DFT results

We ran r2SCAN on the thallium pyrovanadate (0001) surface (P-3m1) and found that its surface energy γ is 0.21 J/m2.
We ran r2SCAN on the (112) surface of TiAl2Si (I4/mmm) and found that its surface energy γ is 1.27 J/m2.
We ran r2SCAN on the IrKSe2 (0001) surface (P-3m1) and found that its surface energy γ is 0.56 J/m2.
When the GeNdTi (001) surface (P4/nmm) is calculated with PBEsol, the surface energy γ is 0.64 J/m2.
We ran r2SCAN on the (111) surface of Fe3Al2B2 (Cmmm) and found that its surface energy γ is 1.91 J/m2.
When the CeCuIn (20-21) surface (P-62m) is calculated with r2SCAN, the surface energy γ is 1.06 J/m2.
We ran r2SCAN on the B4Mn2Ti (001) surface (Immm) and found that its surface energy γ is 2.20 J/m2.
When the NbTi2Tl (110) surface (Cmcm) is calculated with r2SCAN, the surface energy γ is 1.55 J/m2.